Calculated properties

SnGeSi$_{10}$ in Cm, (001) plane strained biaxially by +2.4% / GFN1-xTB (tight binding) / atomic volume: 23.6 Å³ per atom
NaCrSe$_2$ in R$\bar{3}$m, (0001) plane strained biaxially by +1% / r2SCAN / maximum spin magnetic moment on a single atom: 3.194 μ_B / energy relative to the unstrained structure: 1.602 meV per atom / mean in-plane stress σ$_∥$ (positive = tensile): 1.249 GPa; vs expt.: unstrained NaCrSe2 (R-3m): ordered moment 2.3 μB (for Cr, neutron diffraction)
FePtNi2 in P2/m / SevenNet-0 (machine-learned potential) (remark: without LO-TO splitting) / highest Γ-point phonon frequency: 239 cm-1
ordered BaZr$_{0.5}$Ti$_{0.5}$O$_3$ in P4/mmm, (001) plane strained biaxially by +1.2% / PBEsol (remark: doubtful) / m$_h$* (harmonic average over directions): 1.225 m_e